formula & space group & method & result \\
\hline
V2Se & P4/nmm, #129 & r²SCAN+rVV10 & width of the energy window where the principal components of Re ε differ in sign 0.00 eV; metric chroma (C*) 1; L* 74; a* value -1; CIELAB b* -1; minimum ħω_p over polarizations 0.58 eV \\
HgMg5Si & P4/mmm, #123 & r2SCAN & width of the energy window where the principal components of Re ε differ in sign 0.00 eV; metric chroma (C*) 6; L* 83; a* value -2; CIELAB b* -6; minimum ħω_p over polarizations 3.42 eV \\
Al2Cu3Sc & P-3m1, #164 & r2SCAN & width of the energy window where the principal components of Re ε differ in sign 0.00 eV; metric chroma (C*) 2; L* 78; a* value 0.00; CIELAB b* 2; minimum ħω_p over polarizations 5.20 eV \\
CaNd3Sc4Te8 & P63mc & r2SCAN & width of the energy window where the principal components of Re ε differ in sign 0.00 eV; metric chroma (C*) 18; L* 52; a* value 17; CIELAB b* -1; minimum ħω_p over polarizations 1.58 eV \\
Be4Cu3Ni & I4/mmm, #139 & r2SCAN & width of the energy window where the principal components of Re ε differ in sign 0.00 eV; metric chroma (C*) 15; L* 89; a* value 4; CIELAB b* 15; minimum ħω_p over polarizations 8.28 eV \\
Fe2Al3Si & Fd-3m & r2SCAN & width of the energy window where the principal components of Re ε differ in sign 0.00 eV; metric chroma (C*) 6; L* 74; a* value 5; CIELAB b* 2; minimum ħω_p over polarizations 1.10 eV \\
Al5SiP4 & R3m, #160 & r2SCAN & width of the energy window where the principal components of Re ε differ in sign 0.45 eV; metric chroma (C*) 9; L* 51; a* value -1; CIELAB b* -9; minimum ħω_p over polarizations 0.18 eV \\
FeCo3Si8 & Pm-3m & r2SCAN & width of the energy window where the principal components of Re ε differ in sign 0.00 eV; metric chroma (C*) 17; L* 60; a* value 17; CIELAB b* -1; minimum ħω_p over polarizations 5.62 eV \\
Y2GaSiI2 & P3m1 & r2SCAN & width of the energy window where the principal components of Re ε differ in sign 0.43 eV; metric chroma (C*) 9; L* 63; a* value -6; CIELAB b* -7; minimum ħω_p over polarizations 0.30 eV \\
Ta3SrO6 & Immm, #71 & r2SCAN & width of the energy window where the principal components of Re ε differ in sign 0.03 eV; metric chroma (C*) 11; L* 48; a* value 6; CIELAB b* -9; planar-surface αs 67 % \\
Ta3AlN4 & Pm-3m, #221 & r2SCAN & width of the energy window where the principal components of Re ε differ in sign 0.00 eV; metric chroma (C*) 4; L* 97; a* value -1; CIELAB b* 4; minimum ħω_p over polarizations 8.96 eV \\
Cu2Mg & P63/mmc, #194 & r2SCAN & width of the energy window where the principal components of Re ε differ in sign 0.00 eV; metric chroma (C*) 7; L* 90; a* value 0.00; CIELAB b* 7; minimum ħω_p over polarizations 6.46 eV \\